Simulation summary

When A15 Nb3Ge (space group Pm-3n) is calculated with PBEsol (remark: doubtful), the density of states within about 0.4 eV of the Fermi level is 1.032 states/eV per atom. When the Ti-Nb-Ru-Al compound TiNbRu4Al2 (space group P4/mmm, no. 123) (superlattice with a 1 + 1 repeat) is calculated with revPBE (remark: doubtful: the average over energy may be far from the value at the Fermi level itself, and can even change the other way), the density of states within about 0.4 eV of the Fermi level is 0.384 states/eV per atom. When tantalum titanium niobium carbide (TaTiNb2C2) (space group P3m1, no. 156) (superlattice with a 1 + 1 repeat) is calculated with PBE, the energy of formation is -0.60 eV/atom. We ran PBE on rock-salt CaSe (space group Fm-3m, no. 225) and found that its mean electron mass is 0.37 m_e. We ran rev-vdW-DF2 on a 2D slab of SrPbPI (bilayer, one layer rotated by 180°, Pb directly above P) and found that its lattice constant a is 4.293 Å, its mean distance to the nearest neighbour is 2.997 Å, its height between the outermost atoms is 13.78 Å and its spacing of the two layers' centres is 8.508 Å. We ran PET-OMAD-S (machine-learned potential) on Ti6AlInC2 (space group P4/mmm) (1 + 1 superlattice) and found that its volume is 14.5 Å³/atom. We ran LDA on TaWSe2S2 (space group P-6m2, no. 187) (superlattice with a 2 + 2 repeat) (remark: doubtful: it includes the strain energy of another functional's geometry) and found that its energy of formation is -0.91 eV/atom. We ran PBE+D3(BJ) on a sheet of WSSe (two layers, turned 180°, Se over a hollow) and found that its lattice constant a is 3.220 Å, its mean distance to the nearest neighbour is 2.454 Å, its height between the outermost atoms is 9.579 Å and its spacing of the two layers' centres is 6.318 Å. When a sheet of MoSe2 (two layers, turned 180°, Se over Mo) is calculated with HSE06, the ionization energy is 5.47 eV. We ran SevenNet-l3i5 (machine-learned potential) on Zr2N (space group P42/mnm) and found that its volume is 16.4 Å³/atom. We ran MACE-MPA-0 (machine-learned potential) on lead cadmium selenide (Pb3CdSe4) (space group C2/m, no. 12) and found that its energy of formation is -0.54 eV/atom. We ran rev-vdW-DF2 on a 2D slab of zirconium sulfide (ZrS2) (2L, θ = 0°, S aligned over a deeper S atom) and found that its theoretical band gap is 0.98 eV.